## Hf₅Sb₃ (Fmmm, No. 69), neutral Sb-on-Hf antisite (SbHf) (4-fold site), 32-atom simulation cell
HSE results
DOS within ~0.4 eV of E_F: 0.337 states/eV per atom

## MgHf₄N₅ (I4/m, No. 87), neutral interstitial H atom (Hᵢ), 30-atom simulation cell
HSE results
DOS within ~0.4 eV of E_F: 0.160 states/eV per atom

## Ta₄WTe₁₀ (Cm, No. 8), neutral Te vacancy (VTe) (site 2 of 10), 45-atom simulation cell
HSE results
DOS within ~0.4 eV of E_F: 0.435 states/eV per atom

## PdHF₆ (C2/m, No. 12), neutral interstitial Pd (Pdᵢ), 32-atom simulation cell
optB88-vdW results
DOS within ~0.4 eV of E_F: 0.410 states/eV per atom

## WPd9Zn2 (P4/mmm), Ni substituting for Pd (site 2 of 4), 1 in 36
r²SCAN results
DOS within ~0.4 eV of E_F: 0.602 states/eV per atom
spin polarisation in the vicinity of the Fermi level: -6.41 %
largest single-site spin moment (m_max): 1.153 μ_B

## Nb5Fe (P4/mmm)
r²SCAN results
DOS within ~0.4 eV of E_F: 0.996 states/eV per atom
spin polarisation in the vicinity of the Fermi level: 7.38 %
largest single-site spin moment (m_max): 2.021 μ_B

## Bi₅S₈ (F4̄3m, No. 216), P atom occupying a S lattice site (PS) (3-fold site), 1 of 16 replaced
r²SCAN results
remark: doubtful: the cells may differ in a second way, such as a distortion that only some of them made, so their differences needn't come from the stated change
DOS within ~0.4 eV of E_F: 0.292 states/eV per atom

## TaNb₇N₁₂ (Pm, No. 6)
r²SCAN+SOC results
remark: doubtful: the cells may differ in a second way, such as a distortion that only some of them made, so their differences needn't come from the stated change
DOS within ~0.4 eV of E_F: 0.269 states/eV per atom

## PtCu8 (I4/mmm), neutral N interstitial, 27-atom cell
BEEF-vdW results
DOS within ~0.4 eV of E_F: 0.317 states/eV per atom

## WTi₃C₄ (I4/mmm, No. 139), Re atom occupying a W lattice site (ReW), 1 of 4 replaced
TM results
DOS within ~0.4 eV of E_F: 0.284 states/eV per atom

## TaW₅Mo₆ (Immm, No. 71), neutral W-on-Mo antisite (WMo) (next to 2 Ta and 6 W), 24-atom simulation cell
HSE12 results
DOS within ~0.4 eV of E_F: 0.330 states/eV per atom

## CaMg₂Rh (Pnma, No. 62)
r²SCAN results
DOS within ~0.4 eV of E_F: 0.461 states/eV per atom

## Pd3SbO8 (R-3m), neutral H interstitial, 24-atom cell
MS-B86bl results
DOS within ~0.4 eV of E_F: 0.272 states/eV per atom

## MnFeSi₂ (P4/mmm, No. 123), Co atom occupying a Fe lattice site (CoFe), 1 of 8 replaced
HSE12s results
DOS within ~0.4 eV of E_F: 0.330 states/eV per atom

## SrAgIn (P31m)
HSE results
DOS within ~0.4 eV of E_F: 0.504 states/eV per atom

## Zr₆Ti₁₀PN₁₅ (C222, No. 21)
r²SCAN results
DOS within ~0.4 eV of E_F: 0.419 states/eV per atom

## zeta′-Au₅Sn, In atom occupying a Sn lattice site (InSn), 1 of 4 replaced
OFR2 results
DOS within ~0.4 eV of E_F: 0.285 states/eV per atom

## Hf3SSe3Te2 (P3m1), Sb substituting for S, 1 in 4
optB88-vdW results
DOS within ~0.4 eV of E_F: 0.225 states/eV per atom

## BaAuGe (P6₃/mmc, No. 194), Rb atom occupying a Ba lattice site (RbBa), 5.56% Rb substitution
HSE results
DOS within ~0.4 eV of E_F: 0.591 states/eV per atom

## Ti₄Al₅ (I4/mmm, No. 139), neutral Ti-on-Al antisite (TiAl) (next to 8 Al and 4 Ti), 27-atom simulation cell
HSE results
DOS within ~0.4 eV of E_F: 0.595 states/eV per atom

## HfTiV₂Ge₂ (I4mm, No. 107)
r²SCAN results
DOS within ~0.4 eV of E_F: 0.561 states/eV per atom

## Rh₄CuAl₅ (P4/mmm, No. 123), Ru atom occupying a Rh lattice site (RuRh) (site 2 of 2), 1 of 16 replaced
N12 results
DOS within ~0.4 eV of E_F: 0.244 states/eV per atom

## CaPd3V4O12 (Im-3), Ga substituting for V, 1 in 8
r²SCAN results
DOS within ~0.4 eV of E_F: 0.407 states/eV per atom
spin polarisation in the vicinity of the Fermi level: 68.43 %
net spin magnetic moment per cell: 6 μ_B
largest single-site spin moment (m_max): 0.898 μ_B

## CaPuO₄ (R3̄m, No. 166), neutral O vacancy (VO) (10-fold site), 24-atom simulation cell
GGA-PBEsol results
remark: doubtful
DOS within ~0.4 eV of E_F: 0.613 states/eV per atom
spin polarisation in the vicinity of the Fermi level: 100 %